1. Ta2AlO6 in P4_2/mnm: GGA-PBEsol (remark: without LO-TO splitting) highest-frequency Γ mode without LO–TO splitting 766 cm^-1
2. TiNiGe2 in P4/nmm: MACE-MPA-0 (machine-learned potential) (remark: without LO-TO splitting) highest-frequency Γ mode without LO–TO splitting 265 cm^-1
3. PdGeBi in C2/m: MACE-MPA-0 (machine-learned potential) (remark: without LO-TO splitting) highest-frequency Γ mode without LO–TO splitting 194 cm^-1
4. Y2FeC2 in C2/m: r2SCAN meta-GGA (remark: doubtful; without LO-TO splitting) highest-frequency Γ mode without LO–TO splitting 627 cm^-1
5. PdZn5 in P-62m: PET-OMAD-S (machine-learned potential) (remark: without LO-TO splitting) highest-frequency Γ mode without LO–TO splitting 223 cm^-1
6. Pt5Al in C2/m: GGA-PBEsol (remark: without LO-TO splitting) highest-frequency Γ mode without LO–TO splitting 292 cm^-1
7. FeAu4 in I4/mmm: EAM (force field) (remark: without LO-TO splitting) highest-frequency Γ mode without LO–TO splitting 196 cm^-1
8. ordered SrNi2Ge0.5Si0.5 in P-3m1: PET-OMat-S (machine-learned potential) (remark: without LO-TO splitting) highest-frequency Γ mode without LO–TO splitting 332 cm^-1
9. Rb2AuCl in R-3m: GGA-PBEsol (remark: without LO-TO splitting) highest-frequency Γ mode without LO–TO splitting 118 cm^-1
10. RhSbS3 in P2_1/m: PET-MAD-S 1.6+D3(BJ) (machine-learned potential) (remark: without LO-TO splitting) highest-frequency Γ mode without LO–TO splitting 333 cm^-1
11. Pt4Ag5 in I4/mmm: PET-OMAD-S (machine-learned potential) (remark: without LO-TO splitting) highest-frequency Γ mode without LO–TO splitting 173 cm^-1
12. Pd4Au5 in Immm: PET-OMat-S (machine-learned potential) (remark: without LO-TO splitting) highest-frequency Γ mode without LO–TO splitting 168 cm^-1